DFT results

compound  space group  method  result
Sc7C5  #12  DFT (r2SCAN)  elastic constant C44 9.2 GPa; elastic constant C55 76.0 GPa; elastic constant C66 80.8 GPa; elastic constant C15 -7.5 GPa; elastic constant C25 3.4 GPa; elastic constant C35 6.6 GPa
Li7Nb8O24  P1  DFT (r2SCAN)  elastic constant C11 182 GPa; elastic constant C12 77.8 GPa; elastic constant C13 68.8 GPa; elastic constant C22 202 GPa; elastic constant C23 63.2 GPa; elastic constant C33 189 GPa